Relaxed structures from a DFT study of these cases:
- an Al vacancy with added H near the interface of amorphous Al2O3 on amorphous InGaZnO4
- an Al vacancy near the interface of amorphous Al2O3 on amorphous InGaZnO4

They can include metastable forms and reference structures, such as a clean host or a free molecule. Learned potentials proposed many of the starting structures, and made any amorphous part.

A periodic cell (Al51Ga20HIn20O158Zn20, charge -1, net moment 1 μB), relaxed in r2SCAN:
270
Lattice="11 0 0 0 11 0 0 0 25.6374" pbc="T T T"
O 7.589 9.488 0.238
O 0.289 9.921 0.246
Ga 8.293 3.748 0.295
In 2.58 3.95 0.489
Zn 6.878 0.243 0.629
Zn 3.607 0.529 0.695
O 5.727 7.182 0.651
Ga 5.7 5.297 1.079
O 8.978 5.33 1.051
In 3.596 7.523 1.078
O 1.401 7.715 1.122
In 9.425 9.101 1.089
O 5.879 3.24 1.172
In 10.96 6.14 1.152
O 3.844 5.396 1.313
O 3.091 2.21 1.619
O 9.063 2.662 1.592
Zn 10.966 2.881 1.636
O 3.363 9.768 1.562
O 0.414 0.968 1.738
Zn 1.494 9.643 1.834
O 5.651 0.32 2.177
O 0.916 4.454 2.175
O 9.68 7.513 2.527
Ga 5.809 2.095 2.558
O 8.85 10.526 2.6
O 6.411 5.561 2.868
Zn 8.455 5.786 2.908
Ga 10.428 0.305 3.131
O 4.374 7.717 3.087
Ga 2.878 2.011 3.415
In 4.38 9.905 3.427
Zn 8.841 2.835 3.506
O 0.453 9.71 3.496
O 1.121 6.697 3.681
O 7.156 1.982 3.815
O 4.621 2.679 3.88
Ga 10.796 7.946 3.948
Zn 5.013 4.702 3.999
Ga 1.338 4.842 3.961
O 2.954 0.33 4.096
O 9.293 4.543 4.218
Zn 2.942 7.105 4.266
In 6.109 7.37 4.286
O 1.665 2.966 4.36
O 6.171 9.454 4.379
In 7.61 10.949 4.383
O 10.072 1.499 4.455
O 3.209 5.167 4.554
O 7.98 6.944 5.029
Zn 1.674 10.155 5.005
O 3.046 8.82 5.119
Ga 5.711 2.383 5.512
O 6.184 4.188 5.529
Zn 0.082 2.784 5.633
O 10.721 8.079 5.741
O 0.79 4.824 5.844
O 8.916 10.169 5.816
In 8.272 5.011 5.94
O 6.662 0.936 6.069
O 5.107 6.787 6.081
In 2.744 3.971 6.321
O 4.106 2.272 6.542
Zn 0.317 6.469 6.693
In 8.76 8.231 6.67
O 0.983 10.679 6.748
In 3.963 8.27 6.92
In 9.931 0.416 7.123
Zn 2.746 0.856 7.071
O 9.697 2.545 7.119
O 1.45 2.477 7.163
O 4.189 10.362 7.328
Zn 5.62 5.336 7.358
O 9.445 6.249 7.363
O 1.827 7.555 7.564
O 7.001 8.774 7.747
O 7.433 4.456 7.775
Ga 0.911 9.156 7.829
In 6.374 10.82 7.774
O 3.937 4.469 7.974
O 10.174 8.936 8.422
O 8.347 0.389 8.533
In 8.002 2.584 8.546
Ga 4.315 2.693 8.525
O 5.994 1.928 8.651
In 0.202 3.083 8.766
Zn 8.527 5.562 9.007
O 4.193 8.271 9.023
O 3.264 1.145 9.063
Ga 3.86 10.166 9.24
O 10.86 1.016 9.272
O 5.895 6.022 9.261
O 1.955 9.7 9.336
Zn 2.268 7.519 9.546
O 9.418 3.875 9.645
In 6.309 8.085 9.586
O 5.636 10.434 9.833
Zn 1.575 0.505 9.961
O 1.588 3.974 9.999
Ga 9.977 7.989 10.047
O 8.334 7.106 10.182
O 4.425 3.38 10.386
Ga 4.663 5.24 10.353
O 0.466 6.979 10.364
In 9.308 0.297 10.522
Zn 5.937 1.35 10.561
O 7.863 1.841 10.695
O 3.179 6.371 10.776
Ga 2.743 3.057 11.172
O 9.802 9.42 11.252
O 2.032 1.425 11.56
In 1.131 5.412 11.643
In 9.055 3.2 11.711
O 5.976 8.303 11.681
O 3.482 9.332 11.821
Ga 4.268 7.491 11.94
O 5.371 5.83 12.043
Zn 7.382 6.539 12.036
O 5.189 1.044 12.274
O 10.914 3.713 12.272
O 10.042 1.077 12.44
Zn 5.268 10.105 12.369
O 2.722 4.229 12.571
O 8.06 4.802 12.58
Ga 0.846 1.238 12.925
Ga 9.878 8.976 13.058
O 8.349 7.866 13.215
Ga 2.323 9.101 13.268
O 0.578 8.266 13.399
Zn 4.256 4.921 13.457
O 3.315 7.346 13.492
Ga 5.865 1.948 13.669
O 7.725 2.194 13.705
O 0.478 5.651 13.671
O 1.498 10.748 13.795
O 5.762 3.774 13.872
Al 0.02 4.004 14.078
Al 7.668 4.022 14.121
O 6.295 10.132 14.141
O 0.794 2.391 14.317
Ga 7.18 8.53 14.432
O 9.545 10.078 14.493
Al 0.503 7.019 14.719
In 9.282 1.187 14.771
O 9.395 3.694 14.828
O 3.041 9.241 15.089
O 4.053 5.698 15.348
Al 3.566 7.517 15.314
O 5.785 7.546 15.338
O 5.288 1.475 15.4
O 7.19 5.041 15.477
Al 1.855 10.466 15.553
O 1.917 6.774 15.712
O 10.158 7.378 15.721
Al 6.176 10.956 15.733
O 3.007 3.39 15.787
O 0.628 4.247 15.992
Al 5.668 5.788 16.036
Al 9.771 9.042 16.003
Al 1.361 2.491 16.06
Al 2.385 5.049 16.056
O 7.989 8.767 16.148
O 7.796 0.503 16.2
O 2.218 0.98 16.281
Al 4.527 2.781 16.45
O 0.401 9.782 16.363
O 10.522 1.886 16.53
Al 9.819 3.597 16.664
H 9.339 6.047 16.705
O 5.499 9.764 16.848
O 5.531 4.158 17.001
Al 6.561 8.245 17.017
O 8.086 2.952 17.233
O 9.092 5.232 17.21
O 3.893 7.662 17.274
Al 7.285 4.527 17.412
O 6.604 6.449 17.488
O 2.694 10.171 17.749
Al 7.886 1.29 17.778
O 2.454 5.215 17.828
Al 4.141 9.306 17.845
O 4.24 1.885 17.923
O 1.536 2.588 18.044
Al 2.596 1.032 18.142
Al 0.935 9.614 18.057
Al 2.672 6.878 18.323
O 10.343 3.55 18.507
O 1.328 7.971 18.535
O 6.489 0.6 18.637
Al 10.873 1.814 18.625
O 10.162 9.142 18.599
Al 1.153 4.293 18.688
O 0.837 0.231 18.834
O 9.29 0.888 18.774
O 6.834 8.551 18.764
O 0.151 5.762 19.009
Al 9.45 5.061 19.235
Al 7.237 6.8 19.186
O 7.501 4.789 19.255
Al 10.679 7.481 19.288
O 8.967 6.857 19.391
Al 5.098 1.542 19.46
O 4.564 9.351 19.625
Al 9.463 10.37 19.665
Al 6.39 10.02 19.782
O 3.294 0.909 19.914
O 3.455 6.753 19.916
O 0.451 1.946 20.449
O 5.998 2.821 20.434
O 1.926 4.224 20.35
O 5.964 6.413 20.371
O 7.982 10.258 20.537
Al 0.983 0.227 20.714
Al 6.188 4.636 20.73
Al 4.853 7.784 20.734
O 5.548 0.379 20.865
O 2.061 9.764 20.851
Al 3.747 10.485 20.934
O 9.768 4.699 20.96
Al 2.968 5.489 21.043
O 0.104 7.516 21.024
O 10.44 10.417 21.095
Al 1.324 2.998 21.49
O 6.2 8.806 21.473
O 4.394 4.595 21.619
Al 6.599 1.677 21.8
Al 0.053 5.792 21.803
Al 1.669 8.191 21.778
O 3.619 8.237 22.004
O 1.826 6.292 22.128
Al 7.597 9.634 22.138
O 8.27 2.339 22.24
O 7.199 4.864 22.277
Al 8.867 4.18 22.39
O 1.019 0.494 22.537
O 2.718 2.466 22.516
O 0.467 3.992 22.638
O 3.865 10.921 22.747
Al 4.16 3.403 22.906
Al 10.618 10.264 22.873
O 6.986 0.118 23.004
O 9.066 9.091 22.99
O 5.628 2.439 23.105
O 9.806 5.955 23.099
Al 2.49 0.864 23.319
O 0.776 8.879 23.282
O 5.035 6.442 23.606
Al 4.157 7.91 23.632
Al 6.591 5.764 23.688
Al 5.349 10.823 23.714
Al 9.292 7.477 23.765
Al 8.706 1.716 23.861
O 10.008 0.536 24.186
O 9.321 3.539 24.188
O 7.59 7.172 24.184
Al 0.106 3.942 24.325
O 5.372 9.127 24.259
O 4.076 3.511 24.677
O 2.836 8.044 24.757
O 2.173 0.54 24.981
Al 5.725 2.67 24.998
Al 1.053 8.404 25.016
O 6.701 4.605 25.071
O 5.185 0.84 25.161
O 7.502 1.953 25.163
O 1.008 5.153 25.209
O 10.27 7.683 25.236
Al 6.578 8.224 25.203
O 0.587 2.582 25.34
Al 0.465 0.75 25.509

A periodic cell (Al51Ga20HIn20O158Zn20, charge -2), relaxed in r2SCAN:
270
Lattice="11 0 0 0 11 0 0 0 25.6374" pbc="T T T"
O 7.594 9.48 0.236
O 0.298 9.916 0.25
Ga 8.305 3.746 0.29
In 2.587 3.941 0.48
Zn 6.878 0.234 0.618
Zn 3.624 0.519 0.696
O 5.744 7.177 0.665
Ga 5.708 5.289 1.08
O 8.982 5.326 1.056
In 10.965 6.134 1.149
In 3.605 7.513 1.074
O 1.407 7.706 1.121
In 9.43 9.094 1.085
O 5.88 3.231 1.171
O 3.851 5.388 1.305
O 3.094 2.204 1.615
O 9.073 2.659 1.585
Zn 10.975 2.876 1.629
O 3.37 9.752 1.556
O 0.422 0.964 1.735
Zn 1.503 9.632 1.837
O 5.635 0.313 2.156
O 0.92 4.448 2.173
O 9.687 7.507 2.526
Ga 5.815 2.083 2.556
O 8.861 10.515 2.597
O 6.413 5.545 2.871
Zn 8.459 5.779 2.917
Ga 10.438 0.296 3.127
O 4.375 7.702 3.087
Ga 2.88 2 3.41
In 4.387 9.89 3.421
Zn 8.844 2.825 3.5
O 0.462 9.701 3.498
O 1.128 6.688 3.681
O 7.168 1.955 3.8
O 4.625 2.66 3.879
Ga 10.802 7.937 3.949
Zn 5.019 4.685 4.009
Ga 1.339 4.83 3.96
O 2.953 0.312 4.074
O 9.29 4.529 4.221
Zn 2.949 7.089 4.272
In 6.112 7.354 4.286
O 10.074 1.49 4.447
O 1.663 2.949 4.357
O 6.187 9.438 4.352
In 7.625 10.936 4.387
O 3.209 5.148 4.549
O 7.981 6.924 5.03
Zn 1.685 10.145 5.01
O 3.056 8.809 5.117
Ga 5.694 2.361 5.523
O 6.187 4.158 5.528
Zn 0.073 2.769 5.639
O 10.717 8.059 5.739
O 0.785 4.81 5.836
O 8.924 10.157 5.823
In 8.271 4.99 5.948
O 6.64 0.905 6.055
O 5.103 6.769 6.074
In 2.734 3.945 6.317
O 4.09 2.246 6.538
Zn 0.315 6.452 6.698
In 8.759 8.214 6.678
O 0.984 10.659 6.747
In 3.965 8.255 6.926
In 9.933 0.401 7.144
Zn 2.736 0.837 7.093
O 9.684 2.533 7.119
O 1.433 2.462 7.167
O 4.176 10.344 7.338
Zn 5.613 5.328 7.375
O 9.447 6.229 7.366
O 1.826 7.538 7.561
O 6.993 8.753 7.742
O 7.429 4.447 7.78
Ga 0.911 9.138 7.834
In 6.364 10.804 7.775
O 3.928 4.45 7.952
O 10.171 8.922 8.419
O 8.336 0.375 8.533
Ga 4.307 2.686 8.534
O 5.986 1.919 8.644
In 7.993 2.575 8.563
In 0.186 3.07 8.781
Zn 8.528 5.543 9.021
O 4.191 8.249 9.023
O 3.259 1.134 9.069
O 10.856 0.992 9.258
O 5.886 6.008 9.266
O 1.948 9.684 9.337
Ga 3.857 10.138 9.264
Zn 2.269 7.493 9.551
In 6.311 8.07 9.599
O 9.405 3.854 9.664
O 5.64 10.419 9.814
Zn 1.571 0.489 9.966
O 1.58 3.966 9.993
Ga 9.973 7.979 10.054
O 8.332 7.097 10.178
O 4.417 3.376 10.383
Ga 4.676 5.236 10.395
O 0.458 6.961 10.353
In 9.302 0.289 10.525
Zn 5.933 1.324 10.562
O 7.853 1.824 10.692
O 3.174 6.358 10.786
Ga 2.735 3.056 11.173
O 9.806 9.413 11.25
O 2.021 1.423 11.552
In 1.121 5.401 11.651
O 5.984 8.309 11.685
In 9.016 3.176 11.768
O 3.483 9.335 11.794
Ga 4.28 7.476 11.954
O 5.359 5.834 12.062
Zn 7.375 6.525 12.066
O 5.186 1.017 12.269
O 10.895 3.704 12.276
O 10.044 1.07 12.418
Zn 5.276 10.086 12.387
O 2.702 4.217 12.573
O 8.024 4.784 12.6
Ga 0.839 1.238 12.922
Ga 9.882 8.984 13.066
O 8.358 7.872 13.212
Ga 2.337 9.102 13.26
O 0.583 8.27 13.389
Zn 4.265 4.848 13.47
O 3.308 7.378 13.492
Ga 5.858 1.928 13.669
O 7.728 2.189 13.685
O 0.456 5.651 13.67
O 1.504 10.749 13.783
O 5.727 3.71 13.943
Al 0.009 3.999 14.082
O 6.314 10.12 14.147
Al 7.596 4.039 14.164
O 0.785 2.38 14.322
Ga 7.182 8.508 14.438
O 9.557 10.099 14.494
Al 0.511 7.023 14.714
In 9.279 1.217 14.785
O 9.394 3.65 14.838
O 3.047 9.252 15.096
O 4.064 5.705 15.342
Al 3.585 7.522 15.314
O 5.77 7.561 15.336
O 5.287 1.432 15.403
O 7.271 5.143 15.471
Al 1.855 10.472 15.54
O 1.926 6.774 15.703
O 10.172 7.398 15.715
Al 6.193 10.942 15.736
O 3.019 3.389 15.784
O 0.638 4.247 15.982
Al 2.406 5.053 16.05
Al 5.708 5.763 15.986
Al 9.775 9.055 16
Al 1.376 2.496 16.06
O 7.81 0.507 16.21
O 7.992 8.769 16.15
O 2.222 0.979 16.278
Al 4.566 2.792 16.422
O 0.407 9.794 16.365
O 10.543 1.889 16.559
Al 9.835 3.603 16.669
H 9.346 6.049 16.707
O 5.511 9.764 16.862
O 5.556 4.157 16.986
Al 6.562 8.238 17.02
O 8.107 2.967 17.232
O 9.134 5.242 17.237
O 3.885 7.676 17.276
Al 7.31 4.561 17.356
O 6.592 6.463 17.496
Al 7.897 1.31 17.779
O 2.451 5.222 17.824
Al 4.145 9.313 17.844
O 2.703 10.185 17.77
O 4.258 1.893 17.907
O 1.556 2.593 18.046
Al 2.618 1.046 18.131
Al 0.942 9.623 18.057
Al 2.675 6.883 18.319
O 10.369 3.561 18.514
O 1.332 7.978 18.541
O 6.504 0.612 18.641
Al 10.886 1.819 18.61
O 10.17 9.152 18.605
Al 1.168 4.297 18.701
O 0.838 0.234 18.841
O 9.295 0.904 18.784
O 6.845 8.559 18.771
O 0.185 5.766 19.083
O 7.51 4.802 19.243
Al 9.465 5.072 19.224
Al 7.247 6.799 19.176
Al 10.689 7.491 19.305
Al 5.109 1.559 19.446
O 8.979 6.866 19.389
O 4.575 9.36 19.629
Al 9.473 10.382 19.665
Al 6.402 10.033 19.77
O 3.311 0.927 19.909
O 3.471 6.755 19.908
O 1.971 4.202 20.348
O 0.463 1.95 20.45
O 6.009 2.831 20.433
O 5.983 6.426 20.383
O 7.99 10.261 20.538
Al 0.986 0.234 20.713
Al 6.216 4.646 20.71
Al 4.863 7.79 20.729
O 5.561 0.39 20.864
O 2.073 9.776 20.859
Al 3.759 10.503 20.922
O 9.759 4.699 20.957
Al 2.982 5.491 21.035
O 0.088 7.558 21.044
O 10.441 10.432 21.102
Al 1.344 2.997 21.486
O 6.2 8.816 21.492
O 4.41 4.609 21.628
Al 6.607 1.685 21.791
Al 0.048 5.811 21.761
Al 1.67 8.193 21.773
O 3.622 8.22 22.005
O 1.821 6.289 22.103
Al 7.608 9.636 22.134
O 8.28 2.337 22.239
O 7.21 4.86 22.278
Al 8.879 4.178 22.389
O 1.026 0.497 22.544
O 2.733 2.463 22.521
O 0.471 3.982 22.628
O 3.876 10.917 22.742
Al 4.174 3.406 22.9
Al 10.629 10.263 22.872
O 7.003 0.12 23.009
O 9.074 9.092 22.994
O 5.641 2.44 23.103
O 9.821 5.952 23.092
Al 2.502 0.86 23.319
O 0.79 8.886 23.29
O 5.049 6.444 23.637
Al 4.164 7.908 23.63
Al 6.602 5.758 23.686
Al 5.361 10.816 23.703
Al 9.304 7.473 23.756
Al 8.708 1.706 23.857
O 10.014 0.533 24.192
O 9.329 3.535 24.19
O 7.604 7.164 24.184
Al 0.117 3.939 24.312
O 5.376 9.125 24.265
O 4.088 3.51 24.674
O 2.844 8.036 24.758
O 2.185 0.533 24.983
Al 5.733 2.666 24.994
Al 1.062 8.4 25.016
O 5.191 0.837 25.15
O 6.711 4.599 25.073
O 7.509 1.948 25.163
O 1.015 5.147 25.207
O 10.278 7.678 25.233
Al 6.584 8.213 25.2
O 0.6 2.579 25.334
Al 0.475 0.745 25.505

A periodic cell (Al51Ga20HIn20O158Zn20, charge -2), relaxed in r2SCAN:
270
Lattice="11 0 0 0 11 0 0 0 25.6374" pbc="T T T"
O 7.587 9.486 0.239
O 0.289 9.917 0.242
Ga 8.296 3.752 0.298
In 2.575 3.943 0.486
Zn 6.873 0.24 0.623
Zn 3.627 0.517 0.71
O 5.732 7.182 0.674
Ga 5.696 5.291 1.093
O 8.974 5.331 1.063
In 10.956 6.129 1.145
In 3.591 7.512 1.084
O 1.392 7.704 1.123
In 9.423 9.094 1.091
O 5.868 3.23 1.179
O 3.838 5.39 1.306
O 3.085 2.206 1.615
O 9.071 2.659 1.581
Zn 10.97 2.876 1.624
O 3.365 9.743 1.558
O 0.416 0.965 1.728
Zn 1.497 9.635 1.832
O 5.613 0.314 2.147
O 0.92 4.448 2.163
O 9.685 7.507 2.528
Ga 5.809 2.079 2.561
O 8.859 10.518 2.592
O 6.407 5.541 2.877
Zn 8.456 5.787 2.929
Ga 10.437 0.295 3.124
O 4.37 7.695 3.092
Ga 2.877 1.998 3.411
In 4.383 9.882 3.425
Zn 8.84 2.822 3.497
O 0.461 9.7 3.493
O 1.133 6.684 3.678
O 7.168 1.944 3.793
O 4.621 2.655 3.883
Ga 10.808 7.933 3.945
Zn 5.019 4.679 4.021
Ga 1.338 4.826 3.956
O 2.947 0.306 4.064
O 9.293 4.523 4.216
O 1.653 2.946 4.346
Zn 2.952 7.083 4.288
In 6.11 7.351 4.287
O 6.194 9.432 4.333
O 10.07 1.49 4.438
In 7.63 10.93 4.391
O 3.207 5.14 4.55
O 7.984 6.914 5.019
Zn 1.686 10.141 5.008
O 3.064 8.81 5.121
Ga 5.689 2.35 5.528
O 6.189 4.145 5.532
Zn 0.07 2.761 5.636
O 10.724 8.055 5.734
O 0.784 4.804 5.832
O 8.936 10.151 5.815
In 8.278 4.981 5.947
O 6.627 0.885 6.045
O 5.099 6.762 6.07
In 2.729 3.937 6.316
O 4.083 2.234 6.534
Zn 0.322 6.447 6.696
In 8.766 8.209 6.672
O 0.991 10.651 6.745
In 3.974 8.254 6.933
Zn 2.737 0.821 7.109
O 9.682 2.52 7.111
In 9.938 0.387 7.15
O 1.433 2.45 7.157
Zn 5.618 5.317 7.37
O 9.453 6.225 7.354
O 4.173 10.335 7.362
O 1.836 7.532 7.551
O 6.99 8.746 7.722
O 7.44 4.442 7.778
Ga 0.919 9.13 7.83
In 6.356 10.8 7.779
O 3.929 4.442 7.945
O 10.176 8.916 8.407
O 8.333 0.362 8.526
Ga 4.309 2.678 8.524
O 5.989 1.913 8.621
In 8 2.567 8.558
In 0.194 3.054 8.775
Zn 8.554 5.533 9.015
O 4.201 8.235 9.03
O 3.26 1.133 9.078
O 10.857 0.975 9.239
O 5.889 5.997 9.254
O 1.947 9.67 9.339
Ga 3.86 10.116 9.305
Zn 2.269 7.474 9.54
In 6.329 8.053 9.58
O 9.421 3.844 9.655
O 5.65 10.42 9.82
Zn 1.566 0.475 9.964
O 1.599 3.941 9.981
Ga 9.986 7.976 10.05
O 8.343 7.091 10.159
O 0.457 6.925 10.312
O 4.442 3.364 10.37
Ga 4.686 5.226 10.39
In 9.298 0.275 10.517
Zn 5.933 1.339 10.551
O 7.853 1.825 10.676
O 3.18 6.349 10.781
Ga 2.761 3.03 11.156
O 9.82 9.406 11.243
O 2.03 1.409 11.546
In 1.145 5.383 11.629
O 6.004 8.299 11.661
O 3.52 9.357 11.744
In 9.031 3.163 11.76
Ga 4.301 7.476 11.929
Zn 7.391 6.522 12.049
O 5.37 5.83 12.05
O 5.2 1.017 12.262
O 10.897 3.726 12.282
O 10.056 1.108 12.358
Zn 5.328 10.085 12.352
O 2.732 4.193 12.55
O 8.04 4.783 12.583
Ga 0.834 1.253 12.907
Ga 9.919 8.955 13.071
O 8.358 7.891 13.169
Ga 2.378 9.145 13.218
O 0.662 8.271 13.251
Zn 4.275 4.843 13.457
O 3.348 7.417 13.477
Ga 5.874 1.933 13.656
O 7.743 2.198 13.677
O 0.558 5.638 13.663
O 1.511 10.765 13.767
O 5.738 3.713 13.929
Al 0.018 4.016 14.089
O 6.33 10.108 14.131
Al 7.609 4.05 14.15
O 0.766 2.376 14.326
Ga 7.206 8.496 14.426
O 9.575 10.167 14.43
Al 0.592 7.065 14.624
In 9.294 1.269 14.803
O 9.402 3.66 14.845
O 3.049 9.269 15.085
O 4.069 5.712 15.325
Al 3.61 7.54 15.295
O 5.785 7.564 15.322
O 5.305 1.432 15.39
O 10.204 7.555 15.448
O 7.276 5.141 15.46
Al 1.856 10.49 15.52
O 1.946 6.8 15.698
Al 6.21 10.939 15.71
O 3.028 3.396 15.78
Al 9.783 9.13 15.912
O 0.65 4.256 15.989
Al 2.405 5.064 16.034
Al 5.714 5.747 15.97
Al 1.382 2.505 16.062
O 8.013 8.774 16.148
O 7.83 0.48 16.202
O 2.235 0.986 16.272
Al 4.58 2.791 16.411
O 0.4 9.85 16.375
O 10.552 1.917 16.579
Al 9.829 3.666 16.688
O 5.528 9.774 16.852
O 5.569 4.153 16.974
Al 6.564 8.241 16.998
O 8.085 2.917 17.25
Al 7.349 4.544 17.328
O 3.919 7.689 17.266
O 9.079 5.174 17.362
O 6.549 6.464 17.479
Al 7.904 1.269 17.778
O 2.449 5.228 17.818
Al 4.167 9.325 17.841
O 2.721 10.19 17.771
O 4.285 1.884 17.898
O 1.589 2.588 18.044
H 9.032 6.601 18.039
Al 2.642 1.051 18.123
Al 0.966 9.633 18.05
Al 2.726 6.879 18.297
O 1.375 7.967 18.508
Al 10.906 1.786 18.581
O 10.421 3.512 18.558
O 6.514 0.585 18.657
Al 1.188 4.281 18.704
O 10.232 9.141 18.655
O 9.31 0.868 18.778
O 6.805 8.531 18.777
O 0.861 0.231 18.85
O 8.964 6.907 19.02
O 0.166 5.743 19.128
Al 9.455 4.933 19.177
Al 7.12 6.751 19.15
O 7.45 4.845 19.304
Al 10.789 7.49 19.274
Al 5.123 1.557 19.444
O 4.566 9.368 19.641
Al 9.487 10.365 19.68
Al 6.398 10.024 19.78
O 3.328 0.937 19.908
O 3.477 6.756 19.905
O 1.984 4.193 20.349
O 5.996 2.834 20.446
O 5.959 6.446 20.443
O 0.471 1.94 20.457
O 7.997 10.204 20.534
Al 0.98 0.234 20.727
Al 6.186 4.647 20.749
Al 4.838 7.812 20.755
O 5.571 0.392 20.874
O 9.662 4.773 20.941
O 2.066 9.774 20.859
Al 3.754 10.518 20.922
Al 2.97 5.499 21.032
O 0.02 7.57 21.026
O 10.433 10.445 21.125
Al 1.339 2.998 21.486
O 6.175 8.833 21.519
O 4.392 4.616 21.643
Al 0.006 5.819 21.732
Al 6.596 1.695 21.8
Al 1.641 8.2 21.778
O 3.591 8.21 22.021
O 1.776 6.301 22.063
Al 7.597 9.642 22.149
O 8.27 2.351 22.242
O 7.181 4.862 22.311
Al 8.856 4.196 22.404
O 2.71 2.478 22.547
O 1.028 0.486 22.561
O 0.408 3.986 22.589
O 3.871 10.927 22.741
Al 4.161 3.411 22.915
Al 10.617 10.269 22.89
O 7.004 0.131 23.016
O 9.06 9.094 23.007
O 5.627 2.445 23.111
O 9.802 5.962 23.088
Al 2.498 0.865 23.335
O 0.767 8.874 23.289
Al 4.149 7.916 23.645
Al 6.579 5.766 23.713
O 5.026 6.448 23.653
Al 5.356 10.823 23.705
Al 9.287 7.477 23.77
Al 8.694 1.712 23.86
O 10.002 0.539 24.195
O 9.315 3.546 24.195
O 7.587 7.171 24.197
Al 0.106 3.941 24.296
O 5.364 9.133 24.273
O 4.08 3.517 24.684
O 2.827 8.041 24.765
O 2.186 0.532 24.996
Al 5.722 2.669 25.005
Al 1.048 8.398 25.021
O 5.184 0.841 25.149
O 6.699 4.607 25.092
O 7.498 1.956 25.166
O 1.006 5.149 25.189
O 10.265 7.676 25.24
Al 6.57 8.222 25.213
O 0.595 2.581 25.317
Al 0.472 0.748 25.505
